- Fe5Al6 in Immm, #71: r²SCAN shear modulus 79 GPa, Young's modulus 198 GPa